DFT results

1. anatase titanium dioxide (space group I41/amd, No. 141), H(i)–N(O) complex, charge +1, spin 1/2, about Cs symmetry, nucleus: O with 3 Ti at 1.94 to 1.96 Å, 2.9 Å from the atom with the most spin, mean of 2 alike: hybrid DFT (HSE06) (remark: this charge is never the stable one) l = 1 component of the spin population in the atom's PAW sphere 0.023 electrons
2. HfBr4 adsorbed on amorphous SiO2 with 4.1 OH per nm², coverage 0.69 per nm², intact: r²SCAN+rVV10 (remark: distant slab atoms move, so it may depend on the cell's size; one small patch, and a learned potential made the glass; the surface is metastable, as it has a lower form) substrate deformation energy E_def,sub 0.62 eV, adsorbate strain energy (distortion/interaction analysis) 1.12 eV, interaction energy of the deformed adsorbate and surface -3.01 eV, dispersion component of the adsorption energy from the nonlocal correlation functional -0.51 eV, ΔE_ZPE on adsorption 0.02 eV, highest-frequency harmonic mode of the adsorbate 254 cm^-1
3. one Bi atom on free-standing single-layer h-BN with a one-ring hole of six atoms, mono-H-terminated at its 6 rim atoms: RPBE on r²SCAN+rVV10 geometries (remark: the same calculation in r2SCAN+rVV10 missed its lab check) E_bind at the most favourable binding site, free-atom reference, positive when bound -0.11 eV, saddle-point energy for permeation relative to the free atom 2.07 eV, ΔE_min (ref. adatom on pristine sheet) -0.01 eV, energy difference between the penetration transition state and an adatom on the pristine sheet, positive if the transition state is higher 1.95 eV
4. NbAs (space group I41md), free-standing 0.59 nm thick (001) film, 4 atomic layers, unlike faces with the top one Nb-terminated: DFT (r2SCAN) (remark: magnetic here, unlike the bulk, perhaps spuriously) optimized spacing between layers 1 and 2, counted from the top surface 0.789 Å, optimized spacing between layers 2 and 3, counted from the top surface 2.007 Å, optimized spacing between layers 3 and 4, counted from the top surface 1.015 Å
5. zinc-blende GeSi (space group F-43m), Nb on Si's site, ordered model, charge -1, 2 unpaired electrons, no free-carrier scattering, 1e20 defects/cm³: r²SCAN + T-matrix and Boltzmann transport (remark: this method missed its lab check on dopants that give free carriers; leaves out scattering by the defect's spin or reorientation; the real, disordered material conducts heat much less well) ⟨τ_ph-def⁻¹⟩ at 0.5 THz (mass difference only) 0.0079 ns⁻¹, ⟨τ_ph-def⁻¹⟩ at 1 THz (mass difference only) 0.15 ns⁻¹, ⟨τ_ph-def⁻¹⟩ at 1.5 THz (mass difference only) 1.0 ns⁻¹, ⟨τ_ph-def⁻¹⟩ at 2 THz (mass difference only) 6.4 ns⁻¹, ⟨τ_ph-def⁻¹⟩ at 3 THz (mass difference only) 39 ns⁻¹, ⟨τ_ph-def⁻¹⟩ at 4 THz (mass difference only) 18 ns⁻¹
6. vacancy on an O site in an W(110)/a-HfO2/W(110) stack enriched by 6.2 O atoms per square nanometre, distance to the outermost electrode plane 1.5 Å, interface 1, neighbours: 1 Hf, 2 W, sheet density 8.8×10¹³ cm⁻²: DFT (PBEsol) (remark: one site in one model; not checked against measurements) E_f(E_F,electrode) relative to molecular O2 4.16 eV, energy cost of moving oxygen from this site to an interstitial site deep in the electrode (negative when favourable) 4.02 eV, reaction energy for moving this site's oxygen atom to the nearer interface (negative = exothermic) 0.17 eV
7. one Cu atom on free-standing pristine hexagonal bilayer SiO2: RPBE on r²SCAN+rVV10 geometries (remark: the same calculation in r2SCAN+rVV10 missed its lab check) E_bind at the most favourable binding site, free-atom reference, positive when bound -0.58 eV, saddle-point energy for permeation relative to the free atom 0.82 eV
8. reaction HF + SiH2(GeH3)2 → SiH2F(GeH3) + GeH4 in aqueous solution, non-ionized species at 1 mol·L⁻¹ in pure water, solvent not modeled explicitly: ωB97M-V/C-PCM//B3LYP-D4 (remark: checked against only a few measurements) change in Gibbs energy on reaction at 25 °C -91.9 kJ/mol
9. electron-induced loss of a singly charged fluorine cation from gas-phase SiHF2 leaving neutral SiHF and 2 free electrons: ωB97M-V//ωB97X-D3(BJ) (remark: not checked against measurements) 0 K thermochemical threshold energy 22.47 eV
10. second transition state in the aqueous cleavage of the Si-H bond of Si(SiH3)3-H (a cluster model of silicon) by NH2O⁻, 3 further explicit waters, etchant at 1 mol/L, associative path; at this point: Si-H breaks and H transfer: B3LYP-D4/C-PCM d(Si–H) for the bond to the leaving group 2.222 Å, imaginary-mode frequency ν_i (magnitude) 448 cm^-1
11. gaseous AlMe(acac), name: (acetylacetonato)(methyl)aluminium: ωB97M-V//ωB97X-D3(BJ) cation relaxation energy (E_relaxed − E_neutral geometry) -1.22 eV
12. Al(N(CH3)2)3F* decomposition to Al(N(CH3)2)3* + F* on the Al termination of RuAl(100): r²SCAN+rVV10//rev-vdW-DF2 (remark: the same calculation in rev-vdW-DF2 missed its lab check) activation barrier relative to the adsorbed reactant 0.57 eV
13. InGaZnO4 (amorphous, low density, 5.53 g/cm³), O atom (bonded to 1 In, 1 Ga and 1 Zn; to 2 In, 1 Ga and 1 Zn without the defect; 2.86 Å from the defect) at interstitial H (charge -1; as a hydroxyl; nearest metals Ga at 2.4 Å, Zn at 2.5 Å, In at 3.1 Å, Ga at 3.4 Å and Zn at 3.6 Å): HSE06 on r²SCAN geometries (remark: such values missed their lab check; a learned potential made the glass; metals trap two of the electrons, and in HSE06 such forms are almost never as stable as charge +1; includes a lasting rearrangement of the glass) ¹⁷O quadrupolar coupling constant C_Q 4.95 MHz
14. clean W(110) surface, HfCl4 adsorbed on a full inhibitor layer of 3-hexyne (bound by hexyne → C6H9* + ½ H2; 3.4 per nm²), less one molecule per cell,, 1.48 nm² supercell, gas pressure 10 Pa: transition-state theory on r²SCAN+rVV10 (remark: not checked against measurements; with estimated vibrations) base-10 logarithm of the equilibrium fractional coverage of the intact adsorbate at 250 °C, without reactions -7.5
15. porous organosilica glass (SiCOH) with Me/Si = 2/3 (simulation cell: Si27C18O45H54), one Kr atom: r²SCAN+rVV10 (remark: not checked against measurements; the glass is a bond-switching model; in some cells what the saddle joins is unconfirmed, or a lower path may be missing, or the top is approximate, as no saddle converged) overall permeation barrier along the optimal minimum-energy path (MEP) through the glass, referenced to the isolated gas species (5-cell median) -0.11 eV, permeation activation energy E_P including zero-point energy (highest point of the easiest path across the glass, gas-phase reference, 5-cell median) -0.11 eV, median of E_TS − E_min for diffusion over 5 cells (TS: highest point of the easiest path through the glass, min: lowest-energy site) 0.11 eV, ZPE-corrected diffusion barrier (highest point on the lowest-barrier path through the glass, relative to the most stable site, median of 5 cells) 0.11 eV
16. interstitial H in amorphous In-Ga-Zn oxide (In:Ga:Zn = 1:3:6), mean over samples: HISS + transition-state theory with r²SCAN prefactors (remark: a learned potential made the glass; the activation energy is too high, to judge by measurements) diffusion activation energy of the defect (charge state +1, 100–400 °C) 1.26 eV
17. amorphous indium gallium zinc oxide with an atomic ratio of In:Ga:Zn = 5:1:3, O atom (bonded to 1 In and 2 Ga; 2.98 Å from the defect) at an O vacancy holding one H (charge +1; as H on metal; the missing O was bonded to 2 In, 1 Ga and 1 Zn; nearest metals In at 2.0 Å, In at 2.2 Å, Zn at 2.5 Å, Ga at 2.8 Å and Zn at 3.6 Å): DFT (r2SCAN) (remark: such values missed their lab check; a learned potential made the glass; the structure isn't a minimum in HSE06) ¹⁷O quadrupolar coupling constant C_Q 5.16 MHz, quadrupole asymmetry parameter η 0.22
18. gas-phase dissociative electron attachment e⁻ + Ir(C5Me5)(CO) → Ir(CO)⁻ + C5Me5: PBE0-D3(BJ)//ωB97X-D3(BJ) (remark: not checked against measurements; a ground state's spin is unsure) 0 K thermochemical threshold energy 2.11 eV
19. Zn,O-codoped wurtzite AlN with 4.17% of the cation sites occupied by Zn and 4.17% of the anion sites by O, zero stress, single Al46Zn2N46O2 SQS, monodomain state: DFT (r2SCAN) (remark: the same calculation in r2SCAN+rVV10 missed its lab check) piezoelectric charge constant d33 5.0 pm/V, piezoelectric charge constant d31 -2.0 pm/V, piezoelectric charge constant d15 -2.5 pm/V, effective d33,f of a film clamped by its substrate, along c 3.83 pm/V
20. one Cu atom on a free-standing octahedral (1T) SnS2 monolayer missing one S atom from its upper face, adsorption site on approach from below: r²SCAN+rVV10 q_Bader(Cu) 0.47 e, atomic moment of copper by Hirshfeld analysis 0.04 Bohr magnetons, total magnetic moment 1 Bohr magnetons, shortest Cu–S distance d_min 2.18 Å, shortest Cu–Sn distance d_min 2.64 Å
21. amorphous HfO2 with 6.7 OH per nm², reaction O-H* + Hf(NMe2)4 → O-Hf(NMe2)3* + HNMe2 (Hf(NMe2)4 = tetrakis(dimethylamido)hafnium) at a full inhibitor layer of methanesulfonic acid (bound by MeSO3H + OH* → CH3SO3* + H2O; 4.2 per nm²), 1.19 nm² cell: HSE06-D3(BJ)//r²SCAN+rVV10 (remark: not checked against measurements; a surface atom is drawn up, over an unknown barrier; from a constrained structure, not a true saddle; one patch of a glass that a learned potential made; the top may be a constrained point on the way into the layer) apparent barrier (transition state vs. separated reactants) 0.24 eV, transition-state destabilization by the inhibitor (positive if raised), inhibited minus uninhibited surface at their respective best sites 2.30 eV
22. gaseous XeF, name: xenon monofluoride: ωB97X-D3(BJ) E_ZPE 0.013 eV, harmonic frequency ω_e 211 cm^-1
23. rutile TiO2 with 2 Al for Ti and 1 O vacancy in 8 formula units, lowest arrangement found, (101) film clamped to the lattice of MoO2, space group P1, the ideal rutile cell's axes: PBEsol on r²SCAN+rVV10 geometries (remark: not checked against measurements) mean Born dynamical charge of aluminum in the a direction 3.34 e, average Z*_bb(Al) 3.53 e, ⟨Z*_cc⟩ of Al 3.58 e, mean Born dynamical charge of titanium in the a direction 4.51 e, average Z*_bb(Ti) 4.77 e, ⟨Z*_cc⟩ of Ti 6.26 e
24. pristine TiN(100), O atom (in C5H2F5O2; bonded to H and C, and to Ti of the surface; donating an H bond to O) of reacted hexafluoroacetylacetone (enol) (split into C5H2F5O2 (on Ti) and F (on Ti)), surface coverage 0.86 nm⁻²: r²SCAN on r²SCAN+rVV10 geometries (remark: other products may be lower) ground-state Bader charge of O -1.27 e, Bader charge of O with the core hole (hole charge included) -0.79 e, screening electrons gained by the adsorbate with the core hole (Bader count, which overstates charge transfer) 0.45
25. reaction MoO2(acac)2* → MoO2(CH3C(O)CHC(CH2)O)(acac)* + H* on Mo(321), acac: acetylacetonate: harmonic transition-state theory on r²SCAN+rVV10//rev-vdW-DF2 (remark: the same calculation in rev-vdW-DF2 missed its lab check on barriers) decadic logarithm of the forward rate coefficient in s⁻¹ at 200 °C 12.3, decadic logarithm of the forward rate coefficient in s⁻¹ at 300 °C 12.4, decadic logarithm of the forward rate coefficient in s⁻¹ at 400 °C 12.5, common logarithm of the rate constant of the back reaction in s⁻¹ per site, at 300 °C and unit coverages -4.9, log10 of the reactive uptake coefficient per gas-surface collision at T = 300 °C 0.0
26. zinc substituting for a single rhodium atom 0.8 Å beneath the silicon-terminated (011) surface of RhSi in the MnP structure, cell edges b₀ < a₀ < c₀: BEEF-vdW on rescaled rev-vdW-DF2 geometries (remark: the same calculation in rev-vdW-DF2 missed its lab check on pure metals) E_sub (Zn replacing Rh, solid Zn and Rh as references) 1.47 eV, segregation energy ΔE_seg referenced to a like site 3.3 Å beneath the surface (negative values favour this site) -0.45 eV
27. wz-AlN:Ca,V with 8.33% Ca and 4.17% V as percentages of all cation sites, zero stress, single Al42Ca4V2N48 SQS, monodomain state: DFT-LDA (remark: not checked against measurements) piezoelectric modulus e33 1.76 C m⁻², piezoelectric modulus e31 -0.63 C m⁻², piezoelectric modulus e15 -0.35 C m⁻², piezoelectric modulus e31,f of a laterally clamped film -1.36 C m⁻²
28. free-standing Hf0.5Zr0.5O2 slab (parent phase: polar orthorhombic Pca21, orientation: (100), cation layers: 8), polar along c, Hf and Zr ordered in alternate layers, after adsorption of 2 H2O on each face of the 26 Å² cell: r²SCAN+rVV10 (remark: not checked against measurements) ⟨q_Bader⟩ of cations in cation layer 7 (numbered from the surface that P points to) 2.67 e, ⟨q_Bader⟩ of cations in cation layer 8 (numbered from the surface that P points to) 2.66 e
29. monoclinic (P21/c) HfO2 with Y on 3.12% of the cation sites and F on 1.56% of the anion sites, stress-free, one quasi-random Hf31YO63F cell: r²SCAN+rVV10 ECN(Y) 6.9, average first-shell bond length of Y 2.237 Å, ECN(Hf) 6.7, average first-shell bond length of Hf 2.127 Å, ECN(O) 3.4, average first-shell bond length of O 2.129 Å
30. reactant-complex minimum on the gas-phase potential energy surface for the silylation AlH(CH3)2 + SiH2Cl2 → Al(SiHCl2)(CH3)2 + H2, calculated as a singlet: ωB97M-V//ωB97X-D3(BJ) (remark: not checked against measurements) ΔH(298 K) relative to separated reactants -30.5 kJ/mol
31. atomic H adsorbed on Ru(0001) precovered with 1.3 (EtCp) per nm², 1.59 nm² cell: RPBE//rev-vdW-DF2 (remark: the same calculation in rev-vdW-DF2 missed its lab check on clean surfaces) formation energy w.r.t. H2 gas -0.23 eV
32. cubic dysprosia, N(i): G0W0@r²SCAN + r²SCAN relaxation energies (remark: a lower state may be missing; the host's gap may be too narrow; not converged with the cell's size; not checked against measurements; 4f levels left out) (3+/2+) triple donor level above the valence band 0.69 eV, (0/1−) acceptor level above the valence band 3.15 eV